Simulation summary

Formula; Space group; Case; Method; Substitutional energy [eV]
CaMg4Pd2; P42/mnm; Sn substituting for Mg, 1 in 16; DFT-PBEsol; -0.7